moissanite-6H (silicon carbide), +1% biaxial strain in (10-10), no Poisson relaxation
functional: PBEsol
strain-induced change in total energy: 3.655 meV per atom
half-trace of the in-plane stress tensor (compression negative): 5.551 GPa

LaPdSi (P-6m2), -2.4% uniaxial strain along [1-100]
functional: PET-MAD-S 1.6 (machine-learned potential)
strain-induced change in total energy: 2.665 meV per atom
σ_uniaxial (tensile > 0): -1.670 GPa

ZnCd4S2Se3 (R3m), -1% biaxial strain in the (0001) plane
functional: PET-OMAD-S (machine-learned potential)
strain-induced change in total energy: 1.452 meV per atom
half-trace of the in-plane stress tensor (compression negative): -0.923 GPa

AsOF (Pna2_1, orthorhombic), uniaxial strain ∥ [001]: +2%
functional: r2SCAN+D3(BJ)
strain-induced change in total energy: 0.457 meV per atom
σ_uniaxial (tensile > 0): 0.437 GPa

delafossite silver aluminate (R-3m, rhombohedral), +1.5% biaxial strain in (10-10), no Poisson relaxation
functional: r²SCAN
strain-induced change in total energy: 6.767 meV per atom
half-trace of the in-plane stress tensor (compression negative): 6.613 GPa

titanium dioxide-II, shear strain of +1.8% between the [001] and [100] directions
functional: r²SCAN
strain-induced change in total energy: 1.360 meV per atom
σ_shear: 2.368 GPa

Li2TaBiO6 (R3, rhombohedral), (0001) in-plane biaxial strain of +1%
functional: PBEsol
strain-induced change in total energy: 1.424 meV per atom
half-trace of the in-plane stress tensor (compression negative): 2.045 GPa

Pb4Cd2Se5Te (P-3m1, trigonal), (0001) in-plane biaxial strain of +0.75%
functional: r²SCAN
strain-induced change in total energy: 0.798 meV per atom
half-trace of the in-plane stress tensor (compression negative): 0.603 GPa